Computed values

LDA gives a two-dimensional structure of BN (Fmm2) (1-layer) a me* of 0.93 m_0. PBEsol gives Al4P3As (R3m) a me* of 0.32 m_0. r2SCAN predicts that TaFeO4 (Cmcm) has a me* of 1.59 m_0. PBEsol gives GaAl3As4 (P-43m) a me* of 0.14 m_0. PBEsol gives InAlS2O (C2) (remark: doubtful: the gap is so narrow that the bands may be inverted) a me* of 0.13 m_0. PBEsol predicts that Al3Ga2P2As3 (Cm) (remark: doubtful) has a me* of 0.33 m_0. LDA gives Sr2SeS (P4/mmm) a me* of 0.37 m_0. PBE predicts that LaScTaNbO8 (I-4) has a me* of 2.60 m_0. r2SCAN+D4 predicts that Sb4S3SeTe2 (Pm) has a me* of 0.18 m_0. revPBE+D3(BJ) predicts that a two-dimensional structure of Ga2TeSe (P3m1) (1-layer) has a me* of 0.16 m_0. PBEsol predicts that GaScY2N4 (C2/m) has a me* of 0.27 m_0. r2SCAN+D3(BJ) predicts that a two-dimensional structure of Mo3WS8 (Cm) (1-layer) has a me* of 0.41 m_0.